Task: estimate the HSE06 result for a random solid solution of Cu2CdGeTe1.5Se2.5 [I-42m].
Answer: computed E_g^SOC 0.67 eV and computed E_g bowing factor 0.30 eV

Task: estimate the r²SCAN result for an AgPt3Zn2(103) slab [P4/mmm] (top layer Pt, then PtAgZn2).
Answer: electron work function 4.96 eV

Q: What does r2SCAN+rVV10 give for an I12La6NaOs(10-11) slab [R-3] (top layer half a plane of Na, then I)?
A: The computed E_gap at the surface is 0.35 eV.

Task: estimate the r2SCAN+rVV10 with HSE06 band edges result for Li_Cd in CdInPS [R3m] (remark: further charges may be stable).
Answer: 0–0 transition energy for electron capture starting from charge state 0 1.30 eV, relaxation energy for electron capture in charge state 0 0.57 eV, mean phonon energy E_ph for capture of an electron by the 0 charge state 23 meV, lower bound to the Huang-Rhys S factor for electron capture at a centre in charge state 0 24.5, classical electron capture barrier for charge state 0 0.24 eV and emission maximum assuming radiative electron capture by a center of charge 0 0.74 eV

Q: What does r2SCAN+rVV10 with HSE06 band edges give for Se_i in ordered CdSe0.2S0.8 [R3m]?
A: The (+2/+1) defect level above the top of the valence band is 0.05 eV, the (+2/+1) defect level below the bottom of the conduction band is 1.66 eV, the (+1/0) defect level above the top of the valence band is 0.34 eV and the (+1/0) defect level below the bottom of the conduction band is 1.37 eV.

Q: What does PBE0 give for C on O's site next to Mg on Ga's site in beta-Ga2O3 [C2/m]?
A: The pairing energy (isolated defects minus complex) for C_O^+3 + Mg_Ga^-1 ⇌ (C_O-Mg_Ga)^+2 is 1.13 eV, the pairing energy (isolated defects minus complex) for C_O^+1 + Mg_Ga^-1 ⇌ (C_O-Mg_Ga)^0 is 0.41 eV, the pairing energy (isolated defects minus complex) for C_O^0 + Mg_Ga^-1 ⇌ (C_O-Mg_Ga)^-1 is -1.06 eV and the pairing energy (isolated defects minus complex) for C_O^-1 + Mg_Ga^-1 ⇌ (C_O-Mg_Ga)^-2 is -1.19 eV.

Task: estimate the r²SCAN result for neutral Va_Ga in GaMo4Se4Te4 [F-43m] (Ga-rich).
Answer: formation energy E_f 1.57 eV

Q: What does r2SCAN with HSE06 band edges give for interstitial S in ZnAl2S4 [Fd-3m] (in the growth that favours it most)?
A: The E_form (E_F at midgap) is 2.65 eV.

Task: estimate the r²SCAN result for the (Ba_Hf + Sc_Hf) complex in monoclinic hafnium(IV) oxide.
Answer: pairing energy (isolated defects minus complex) for Ba_Hf^-2 + Sc_Hf^-1 ⇌ (Ba_Hf-Sc_Hf)^-3 -0.20 eV

Task: estimate the r2SCAN+rVV10 with HSE06 band edges result for Va_Se in I4Re6Se7 [R3c] (18b position, fractional coordinates 0.07, 0.37, 0.17, equilibrated with the material's decomposition products).
Answer: formation energy in the +2 charge state with the Fermi level at the valence band maximum 1.92 eV, formation energy in the +1 charge state with the Fermi level at the valence band maximum 1.50 eV, formation energy in the 0 charge state with the Fermi level at the valence band maximum 1.78 eV and formation energy in the -1 charge state with the Fermi level at the valence band maximum 3.92 eV

Task: estimate the r2SCAN+rVV10 result for a SeTe2Zn3(010) slab [Cc] (top layer Zn, then 2 Te, from the bulk band edges).
Answer: conduction band minimum below the vacuum level 3.75 eV

Q: What does HSE06 give for Br_S in Bi3In4S10 [P-1] (atomic position 2i: 0.37, 0.52, 0.9)?
A: The (+1/-1) defect level above the top of the valence band is 1.31 eV and the (+1/-1) defect level below the bottom of the conduction band is 0.27 eV.

Task: estimate the HSE06 result for interstitial H in Ca5Ga6O14 [Cmc21].
Answer: (+1/-1) defect level above the top of the valence band 4.25 eV and (+1/-1) defect level below the bottom of the conduction band 0.66 eV

Task: estimate the r2SCAN+rVV10 with HSE06 band edges result for N on Se's site in 1T-HfSe2 [P-3m1].
Answer: (0/-1) defect level above the top of the valence band 0.01 eV and (0/-1) defect level below the bottom of the conduction band 1.14 eV

Task: estimate the r²SCAN result for neutral Va_F in Ag2F8Sr [I422] (F-rich).
Answer: formation energy without structural relaxation 2.80 eV and total magnetic moment change ΔM 1 Bohr magnetons

Q: What does r2SCAN+rVV10 with HSE06 band edges give for N_Se in zinc blende magnesium selenide [F-43m] (remark: further charges may be stable)?
A: The unpaired-electron count n_unp at a net charge of 0 is 1 and the unpaired-electron count n_unp at a net charge of -1 is 0.00.